Compound & Symmetry & Case & Theory & Surface formation energy [J/m^2] \\
\hline
LiRhSe$_{2}$ & No. 164 & (10$\bar{1}$0) slab, 6.5 Å thin film & r2SCAN & 0.80 \\